Within PBE+D3(BJ), a sheet of ZrSnS4 [P2/m] (4 layers) is found to have a cleavage energy of 0.37 J/m2.

Within DFT (LDA), the Pb5Se3Te2 (1 0 0) surface [No. 12] (film 12.7 angstroms in thickness) is found to have a VBM depth below vacuum of 5.03 eV.

Within PET-OMat-S (machine-learned potential), TiCrSb2 [No. 164] (remark: without LO-TO splitting) is found to have a maximum zone-center phonon frequency (no LO-TO splitting) of 238 cm⁻¹.

Within HSE06@PBE, the zinc-blende SiGe (1 1 0) surface [No. 216] (slab thickness 17.7 Å, H-passivated) is found to have a calculated energy band gap of 1.41 eV. As measured, Si0.5Ge0.5 (alloy, amorphous) has an optical gap of 1.45 eV (film, hydrogenated a-Si,Ge:H, about 50 at.% Ge, glow discharge, Tauc plot).

Within rev-vdW-DF2, the Nb2AsP (0 1 0) surface [No. 44] (film 6.9 angstroms in thickness) is found to have an electronic density of states near the Fermi level (within about 0.2 eV) of 0.653 states/eV per atom.

Within DFT-r2SCAN, a neutral C vacancy in LaBC [I4mm] (24-atom cell) is found to have an electronic density of states near the Fermi level (within about 0.4 eV) of 0.373 states/eV per atom.

An In atom occupying a Sn lattice site in alpha-SnO (1 out of 16) was studied in r²SCAN+rVV10, where its electronic density of states near the Fermi level (within about 0.4 eV) equals 0.084 states/eV per atom.

Within DFT-PBE, orthorhombic PtSi is found to have an electronic density of states near the Fermi level (within about 0.4 eV) of 0.253 states/eV per atom.

Neutral interstitial O in Au [No. 225] (supercell of 27 atoms) was studied in DFT-PBE (remark: doubtful), where its electronic density of states near the Fermi level (within about 0.4 eV) equals 0.341 states/eV per atom.

The (10-10) surface of CoZn [P63/mmc] (6.8 Å film) was studied in WC, where its work function φ equals 4.39 eV.

the orthorhombic Cu2GeSe3 (0 1 0) surface [No. 44] (film 11.9 angstroms in thickness) was studied in DFT-PBE, where its work function φ equals 4.78 eV.

Within HSEsol, the NaAgH2F4 (0 1 0) surface [No. 12] (film 3.5 angstroms in thickness) is found to have an E_vac − E_CBM of 2.44 eV.